First-principles data

When a neutral O vacancy in tetragonal CsO2 [I4/mmm] (24-atom cell, Cs-rich) is calculated with DFT (LDA) (remark: doubtful: it includes the strain energy of another functional's geometry), the E$_{f}$ is 0.5 eV.